Simulation summary

[optPBE-vdW] SrVNiAs2 in I-4m2, neutral Vac_V defect, supercell size: 25 atoms: density of states within about 0.4 eV of the Fermi level = 0.598 states/eV per atom, spin polarisation near the Fermi level = 1.81 %, net spin moment of the cell = 0.240 μB, largest spin moment on one atom = 0.093 μB
[r2SCAN+SOC] SrYAu2Zn2 in P-3m1, (11-20) slab, 9.1 Å thick film: calculated band gap = 0.0 eV
[PBEsol] In5Sn2 in C2/m, neutral V_In defect (site 1 of 3), In-rich environment, 28 atoms per supercell: formation energy = 0.3 eV
[HSE06] WNi3Zn2 in P4/mmm, (101) surface, 5.1 Å film (remark: doubtful: it includes the strain energy of another functional's geometry): surface energy = 2.2 J/m²
[PBEsol] Co4Ni8Cu in C2/m: lowest optical phonon at the zone centre (negative if imaginary) = 98.89 cm⁻¹
[vdW-DF2] BiSb2Te4 in R-3m, neutral Sb_Te defect (3-fold site), 28-atom simulation cell, with respect to the elemental phases (remark: doubtful: it includes the strain energy of another functional's geometry): formation energy = -0.3 eV
[PBEsol] Na2PbGeCl6 in R3: volume = 27 Å³ per atom
[HSE06] CuHg2InSe4 in Cm: calculated widest gap near the Fermi level = 0.230 eV, calculated gap between filled and empty levels = 0.230 eV
[HISS] Au2Ag6Sb in Immm, (010) slab, 17.4 Å thick film (remark: doubtful: it includes the strain energy of another functional's geometry): surface energy = 0.9 J/m²
[LDA] SrReF6 in Fm-3m, (110) slab, 9.2 Å thick film: largest spin moment on one atom = 2.052 μB
[AM05] Cd3Hg3Zn2Se8 in Cmm2, Sb substituting for Se (next to 2 Cd, 1 Hg and 1 Zn), 1 in 16: calculated gap between filled and empty levels = 0.000 eV
[HSE06+D3(BJ)] ε-InSe in P-6m2, Al substituting for In (site 2 of 2), 1 in 16: substitution energy = -0.3 eV
[PET-OMat-S (machine-learned potential)] CoPd4Ni3 in P3m1: shear modulus (Hill average) = 56.26 GPa, Young's modulus (Hill average) = 152.6 GPa, elastic constant C11 = 271.3 GPa, elastic constant C12 = 152.2 GPa, elastic constant C13 = 116.3 GPa, elastic constant C33 = 282.7 GPa
[r2SCAN+rVV10] WMnPd14 in P4/mmm, neutral V_Pd defect (site 2 of 5), 32-atom simulation cell, with respect to the elemental phases: formation energy = 1.6 eV
[PBEsol] Mg4Pt2GaSi in P-6m2, neutral Pt vacancy (next to 3 Ga), 32-atom cell: density of states within about 0.4 eV of the Fermi level = 0.226 states/eV per atom
[PBEsol] MgGa12 in Im-3, neutral Mg-on-Ga antisite, 26-atom cell, Mg-rich (remark: doubtful): formation energy = -0.2 eV
[r²SCAN] Ca3Ag2Zn in P4/mmm: density of states within about 0.4 eV of the Fermi level = 0.660 states/eV per atom
[r²SCAN] Ba3Si6N2O12 in P-3, C_N defect, 1-in-4 replacement: net spin moment of the cell = 1 μB, largest spin moment on one atom = 0.369 μB
[r²SCAN] CaMgGa3 in I-4m2, (100) surface, 8.5 Å film: work function = 3.7 eV
[HSE06] MgV2O6 in C2/c, (001) surface, 10.8 Å film: ionization energy = 9.4 eV
[HSE12s] RuPt2Ni2Al5 in P4mm, neutral Pt vacancy (next to 8 Al, 1 Ni, 4 Pt and 1 Ru), 40-atom cell: density of states within about 0.4 eV of the Fermi level = 0.291 states/eV per atom
[HISS] HfAlC2 in P4/mmm, (110) slab, 11.3 Å thick film (remark: doubtful: it includes the strain energy of another functional's geometry): surface energy = 1.4 J/m²
[SOGGA] ordered K2CuAs0.5Sb0.5 in Amm2, neutral As_Cu defect, 32-atom simulation cell, with respect to the elemental phases (remark: doubtful: it includes the strain energy of another functional's geometry): formation energy = 0.0 eV
[HSE06] Zr3IrRh2Zn3 in P-62m, (10-10) surface, 6.3 Å film (remark: doubtful: it includes the strain energy of another functional's geometry): surface energy = 1.9 J/m²
[PET-OMAD-S (machine-learned potential)] ScIn4N5 in Cm, (010) surface, 3.5 Å film: surface energy = 1.3 J/m²
[r²SCAN] Al5GaN5P in R3: volume = 12 Å³ per atom
[HSE06] Zr4NbZn5 in P4/mmm, (110) slab, 7.1 Å thick film: density of states within about 0.2 eV of the Fermi level = 0.749 states/eV per atom
[PBEsol] Zn3In, (001) thin film, approx. thickness 8 Å, Al instead of the outermost In: density of states within about 0.2 eV of the Fermi level = 0.339 states/eV per atom
[SevenNet-l3i5 (machine-learned potential)] Y2NiPdAs2 in Pmc21: shear modulus (Hill average) = 35.06 GPa, Young's modulus (Hill average) = 94.06 GPa, highest zone-centre vibration of the computed cell = 242.3 cm⁻¹, Poisson's ratio (Hill average) = 0.341, longitudinal speed of sound in a polycrystal = 4.560 km/s, transverse speed of sound in a polycrystal = 2.238 km/s
[PET-OMat-S (machine-learned potential)] Ni2ZrGe2 in P4/nmm (remark: without LO-TO splitting): highest zone-center phonon = 320 cm⁻¹
[r2SCAN+D3(BJ)-ATM] Rb2YScS4 in P-3m1, (11-20) slab, 9.8 Å thick film: surface energy = 0.7 J/m²
[r²SCAN] Rh3Sn in Pm-3m: lattice constant a = 3.923 Å